DFT results

[DFT-PBE] ordered Ba0.5Ca0.5Al2 (space group Pmmm), neutral interstitial aluminum, calculated in a cell of 24 atoms: largest shift of a host atom = 0.906 Å
[PET-OMat-S+D3(BJ) (machine-learned potential)] KSbSe2 (space group P2/c), (001) facet, film thickness 12.5 Å: surface energy = 0.28 J/m²
[DFT-PBEsol] Fe3Pt4Ni5 intermetallic (space group P2/m): lattice constant a = 5.302 Å, lattice constant b = 3.568 Å, lattice constant c = 8.291 Å
[DFT-PBEsol] LiRhAl2 (space group Fm-3m), Ge substituting for Al, 1 in 16 (remark: doubtful): substitution energy = 0.44 eV